DFT results

- cubic RuNdBa2O6 (Fm-3m, #225): hybrid DFT (HSE06) (remark: 4f levels left out) computed E_g 2.25 eV
- cubic IrMn3Ge (P213, #198): DFT (r2SCAN) EFG V_zz (Mn) 4.49 ×10²¹ V/m², asymmetry parameter η of the Mn EFG tensor 0.64, magnitude of e²qQ/h at the Mn site 35.8 MHz, highest ν_NQR(Mn) 10.0 MHz, EFG V_zz (Ge) 3.73 ×10²¹ V/m², asymmetry parameter η of the Ge EFG tensor 0.32
- trigonal Cu3YAs2 (P-3m1, #164): DFT (r2SCAN) elastic constant C11 202 GPa, elastic constant C12 80.8 GPa, elastic constant C13 62.1 GPa, elastic constant C33 163 GPa, elastic constant C44 21.9 GPa, elastic constant C14 37.2 GPa
- tetragonal PtRhSr2N (P4/mmm, #123): DFT (r2SCAN) imaginary part of the interband dielectric function at 0.5 eV 46, imaginary part of the interband dielectric function at 0.75 eV 22, imaginary part of the interband dielectric function at 1 eV 21, imaginary part of the interband dielectric function at 1.25 eV 18, imaginary part of the interband dielectric function at 1.5 eV 15, imaginary part of the interband dielectric function at 2 eV 12
- monoclinic CrW3P8 (Cm, #8): DFT (r2SCAN) computed E_g 0.00 eV
- orthorhombic IrMo3Ti4 (Pmmm, #47): DFT (r2SCAN) volume 15.4 A^3/atom
- tetragonal BiYO2Br2 (P4mm, #99): r2SCAN shifted to the HSE06 gap + spin-orbit coupling photon energy at which the direct absorption coefficient reaches 1 μm⁻¹ 3.43 eV, computed absorption onset relative to the band gap 0.44 eV, photon energy at which the direct absorption coefficient reaches 10 μm⁻¹ 3.92 eV, direct absorption coefficient at 589 nm 0.00 per μm, limiting efficiency of a 0.5-micrometre-thick solar cell based on the direct absorption spectrum 1.4 %
- trigonal Ga2MgGe2 (P-3m1, #164): DFT (r2SCAN) reflectivity (450 nm) 64 %, reflectivity (550 nm) 59 %, reflectivity (633 nm) 53 %, reflectivity (650 nm) 52 %
- orthorhombic Ga6Fe6Yb (Immm, #71): DFT (r2SCAN) d_NN(Fe–Fe) 2.49 angstrom, Fe–Ga nearest-neighbor distance 2.54 angstrom, Yb–Ga nearest-neighbor distance 2.81 angstrom
- tetragonal Pd4La2As3Te (P-4m2, #115): DFT (r2SCAN) Te 5p orbital occupancy per atom 4.0, DOS-weighted average of E − E_F over occupied Te 5p states -4.74 eV
- orthorhombic BaTeSe2 (C222, #21): hybrid DFT (HSE06) computed E_g 0.00 eV
- orthorhombic Zn5Au7Ca (Imm2, #44): DFT (r2SCAN) Au–Zn nearest-neighbor distance 2.62 angstrom, d_NN(Zn–Zn) 2.62 angstrom, Ca–Au nearest-neighbor distance 3.03 angstrom